Computed values

one Mn adatom at the triangular-microfaceted B step of the Ir(111) surface; r²SCAN+rVV10; distance to the nearest Ir atom at the step's foot 2.55 Å; atoms-in-molecules (Bader) charge at the step foot 0.88 e; absolute value of the Hirshfeld magnetic moment at the step's foot 4.33 μB